Simulation summary

reaction Ir(C2H4)2(Cp)* + O* → Ir(C2H4)2* + cyclo[CH(O)CHCHCHCH]* on Ir(211) | harmonic transition-state theory on rev-vdW-DF2 (remark: this method missed its lab check on barriers; an adsorbate's ring lies on the surface, and has nearly left its metal; the barrier may be far too high, as the path may not begin at the reactant's lowest pose; only an estimate, as no saddle converged) | log10(k_f/s⁻¹) at 200 °C, per site at unit coverages -11.7 | log10(k_f/s⁻¹) at 300 °C, per site at unit coverages -7.2 | log10(k_f/s⁻¹) at 400 °C, per site at unit coverages -4.0
the reaction Zn(C2H5)2* → Zn(C2H5)* + C2H5* on Mo(110) precovered with 8.0 Cl per nm², 1.12 nm² cell | harmonic transition-state theory on r2SCAN+rVV10//rev-vdW-DF2 (remark: the same calculation in rev-vdW-DF2 missed its lab check on clean surfaces' barriers; the layer rearranges into a higher form than its reference, and a lower one may exist; the saddle has no imaginary mode on a rigid slab; may be too fast, as any rise to the separated fragments isn't counted) | log10 of the forward rate constant in s⁻¹ at 200 °C 9.1 | log10 of the forward rate constant in s⁻¹ at 300 °C 9.8 | log10 of the forward rate constant in s⁻¹ at 400 °C 10.3
reaction Mo((CH3)3CN)(N(CH3)2)* → Mo((CH3)3CN)* + N(CH3)2* on Mo/Si-terminated tetragonal MoSi2(110) | harmonic transition-state theory on optB88-vdW//rev-vdW-DF2 (remark: the same calculation in rev-vdW-DF2 missed its lab check on barriers) | log10 of the forward rate constant in s⁻¹ at 200 °C -3.0 | log10 of the forward rate constant in s⁻¹ at 300 °C -0.3 | log10 of the forward rate constant in s⁻¹ at 400 °C 1.7 | log10 of the reverse rate coefficient in s⁻¹ per surface site at 300 °C, for unit coverages of the reacting species 8.7
reaction CH3N(CH3)CHC(CH3)O* → N(CH3)2* + CH3C(CH)O* on Al/Cu-terminated η2-CuAl(001) (axes b < c < a) | harmonic transition-state theory on r2SCAN+rVV10//rev-vdW-DF2 (remark: the same calculation in rev-vdW-DF2 missed its lab check on barriers) | log10 of the forward rate constant in s⁻¹ at 200 °C 6.6 | log10 of the forward rate constant in s⁻¹ at 300 °C 7.8 | log10 of the forward rate constant in s⁻¹ at 400 °C 8.7 | log10 of the reverse rate coefficient in s⁻¹ per surface site at 300 °C, for unit coverages of the reacting species 1.4
reaction Ru(CH3NC(CH3)NCH2)(Me-amd)* → Ru(Me-amd)* + CH3NC(CH3)NCH2* on Al/Ru-terminated RuAl(110), Me-amd: N,N'-dimethylacetamidinate | harmonic transition-state theory on optB88-vdW//rev-vdW-DF2 (remark: the same calculation in rev-vdW-DF2 missed its lab check on barriers; the barrier may be too low, as DFT didn't follow the whole path; the barrier may be far too high, as the path may not begin at the reactant's lowest pose) | log10 of the forward rate constant in s⁻¹ at 200 °C -3.5 | log10 of the forward rate constant in s⁻¹ at 300 °C -0.5 | log10 of the forward rate constant in s⁻¹ at 400 °C 1.7 | log10 of the reverse rate coefficient in s⁻¹ per surface site at 300 °C, for unit coverages of the reacting species -1.7
the reaction Rh(CH2CHCHCH2)(Cp)* → Rh(CH2CHCHCH)(Cp)* + H* on Rh(111) precovered with 5.7 NH per nm², 1.57 nm² cell | harmonic transition-state theory on RPBE//rev-vdW-DF2 (remark: an adsorbate's ring lies on the surface, and has nearly left its metal; an adsorbed state may be short-lived; may be too fast, as any rise to the separated fragments isn't counted; the reactant is unbound in this method, so this means little) | log10 of the forward rate constant in s⁻¹ at 200 °C 3.1 | log10 of the forward rate constant in s⁻¹ at 300 °C 4.8 | log10 of the forward rate constant in s⁻¹ at 400 °C 6.0
the reaction Al(CH3)2Cl* + Ti(CH3)Cl3* → Al(CH3)2Cl2* + Ti(CH3)Cl2* on Al-terminated Al3Ti(110) | harmonic transition-state theory on optB88-vdW//rev-vdW-DF2 (remark: the same calculation in rev-vdW-DF2 missed its lab check on barriers; an adsorbate has partly split; further bonds break past the saddle) | log10(k_f/s⁻¹) at 200 °C, per site at unit coverages 5.0 | log10(k_f/s⁻¹) at 300 °C, per site at unit coverages 6.3 | log10(k_f/s⁻¹) at 400 °C, per site at unit coverages 7.2
reaction NiCp(NO)* → Ni(cyclo[CCHCHCHCH])(NO)* + H* on Ni/Si-terminated NiSi(111) precovered with 7.8 Ni per nm², 1.16 nm² cell | harmonic transition-state theory on r2SCAN+rVV10//rev-vdW-DF2 (remark: the same calculation in rev-vdW-DF2 missed its lab check on clean surfaces' barriers; may be too fast, as any rise to the separated fragments isn't counted) | log10 of the forward rate constant in s⁻¹ at 200 °C 5.8 | log10 of the forward rate constant in s⁻¹ at 300 °C 7.0 | log10 of the forward rate constant in s⁻¹ at 400 °C 7.8 | base-10 logarithm of the reactive sticking coefficient at 300 °C 0.0